{"formula": "WRu2Pd", "sg": "No. 123", "xc": "DFT-PBEsol", "resistivity times mean free path, ρλ (mean over directions) [10⁻¹⁶ Ω m²]": 9.477, "resistivity times mean free path, ρλ (in the basal plane) [10⁻¹⁶ Ω m²]": 8.755, "resistivity times mean free path, ρλ (along c) [10⁻¹⁶ Ω m²]": 11.35, "Poisson's ratio (Hill average)": 0.260, "longitudinal speed of sound in a polycrystal [km/s]": 6.192, "transverse speed of sound in a polycrystal [km/s]": 3.527}
{"formula": "ZrCuSn", "sg": "No. 187", "xc": "DFT-PBEsol", "resistivity times mean free path, ρλ (mean over directions) [10⁻¹⁶ Ω m²]": 39.77, "resistivity times mean free path, ρλ (in the basal plane) [10⁻¹⁶ Ω m²]": 44.56, "resistivity times mean free path, ρλ (along c) [10⁻¹⁶ Ω m²]": 32.74, "energy relative to the P63mc structure [meV/atom]": 38.22, "Poisson's ratio (Hill average)": 0.266, "longitudinal speed of sound in a polycrystal [km/s]": 5.049}
{"formula": "LaHfN2", "sg": "R-3m", "xc": "DFT-PBEsol", "resistivity times mean free path, ρλ (mean over directions) [10⁻¹⁶ Ω m²]": 13.40, "resistivity times mean free path, ρλ (in the basal plane) [10⁻¹⁶ Ω m²]": 12.55, "resistivity times mean free path, ρλ (along c) [10⁻¹⁶ Ω m²]": 15.48, "Poisson's ratio (Hill average)": 0.236, "longitudinal speed of sound in a polycrystal [km/s]": 5.979, "transverse speed of sound in a polycrystal [km/s]": 3.513}
{"formula": "MgTaRh2", "sg": "No. 139", "xc": "DFT-PBEsol", "resistivity times mean free path, ρλ (mean over directions) [10⁻¹⁶ Ω m²]": 15.13, "resistivity times mean free path, ρλ (in the basal plane) [10⁻¹⁶ Ω m²]": 63.77, "resistivity times mean free path, ρλ (along c) [10⁻¹⁶ Ω m²]": 5.991, "Poisson's ratio (Hill average)": 0.329, "longitudinal speed of sound in a polycrystal [km/s]": 5.231, "transverse speed of sound in a polycrystal [km/s]": 2.638}
{"formula": "HfAuAg2", "sg": "I4/mmm", "xc": "DFT-PBEsol", "resistivity times mean free path, ρλ (mean over directions) [10⁻¹⁶ Ω m²]": 13.07, "resistivity times mean free path, ρλ (in the basal plane) [10⁻¹⁶ Ω m²]": 10.84, "resistivity times mean free path, ρλ (along c) [10⁻¹⁶ Ω m²]": 22.21, "Poisson's ratio (Hill average)": 0.363, "longitudinal speed of sound in a polycrystal [km/s]": 3.856, "transverse speed of sound in a polycrystal [km/s]": 1.786}
{"formula": "PdRhIn2", "sg": "No. 123", "xc": "DFT-PBEsol", "resistivity times mean free path, ρλ (mean over directions) [10⁻¹⁶ Ω m²]": 11.20, "resistivity times mean free path, ρλ (in the basal plane) [10⁻¹⁶ Ω m²]": 13.04, "resistivity times mean free path, ρλ (along c) [10⁻¹⁶ Ω m²]": 8.743, "Poisson's ratio (Hill average)": 0.387, "longitudinal speed of sound in a polycrystal [km/s]": 4.342, "transverse speed of sound in a polycrystal [km/s]": 1.867}
{"formula": "MgZrRuRh", "sg": "P4mm", "xc": "DFT-PBEsol", "resistivity times mean free path, ρλ (mean over directions) [10⁻¹⁶ Ω m²]": 12.81, "resistivity times mean free path, ρλ (in the basal plane) [10⁻¹⁶ Ω m²]": 14.18, "resistivity times mean free path, ρλ (along c) [10⁻¹⁶ Ω m²]": 10.74, "Poisson's ratio (Hill average)": 0.299, "longitudinal speed of sound in a polycrystal [km/s]": 5.468, "transverse speed of sound in a polycrystal [km/s]": 2.930}
{"formula": "ZrAuAg2", "sg": "I4/mmm", "xc": "DFT-PBEsol", "resistivity times mean free path, ρλ (mean over directions) [10⁻¹⁶ Ω m²]": 12.80, "resistivity times mean free path, ρλ (in the basal plane) [10⁻¹⁶ Ω m²]": 10.96, "resistivity times mean free path, ρλ (along c) [10⁻¹⁶ Ω m²]": 19.26, "Poisson's ratio (Hill average)": 0.362, "longitudinal speed of sound in a polycrystal [km/s]": 4.124, "transverse speed of sound in a polycrystal [km/s]": 1.917}
{"formula": "PtAuIn2", "sg": "No. 164", "xc": "DFT (r2SCAN)", "remark": "doubtful", "resistivity times mean free path, ρλ (mean over directions) [10⁻¹⁶ Ω m²]": 10.39, "resistivity times mean free path, ρλ (along c) [10⁻¹⁶ Ω m²]": 17.17}
{"formula": "MoPdZn2", "sg": "No. 123", "xc": "DFT-PBEsol", "resistivity times mean free path, ρλ (mean over directions) [10⁻¹⁶ Ω m²]": 8.704, "resistivity times mean free path, ρλ (in the basal plane) [10⁻¹⁶ Ω m²]": 8.417, "resistivity times mean free path, ρλ (along c) [10⁻¹⁶ Ω m²]": 9.343, "Poisson's ratio (Hill average)": 0.349, "longitudinal speed of sound in a polycrystal [km/s]": 5.170, "transverse speed of sound in a polycrystal [km/s]": 2.493}
{"formula": "AgPtNiZn", "sg": "No. 119", "xc": "DFT-PBEsol", "resistivity times mean free path, ρλ (mean over directions) [10⁻¹⁶ Ω m²]": 8.613, "resistivity times mean free path, ρλ (in the basal plane) [10⁻¹⁶ Ω m²]": 8.555, "resistivity times mean free path, ρλ (along c) [10⁻¹⁶ Ω m²]": 8.729, "Poisson's ratio (Hill average)": 0.394}
{"formula": "Ti3HfCu2", "sg": "P4/mmm", "case": "on the lattice of Sc3HfCu2", "xc": "DFT-PBEsol", "resistivity times mean free path, ρλ (mean over directions) [10⁻¹⁶ Ω m²]": 14.25, "resistivity times mean free path, ρλ (in the basal plane) [10⁻¹⁶ Ω m²]": 11.68, "resistivity times mean free path, ρλ (along c) [10⁻¹⁶ Ω m²]": 25.50}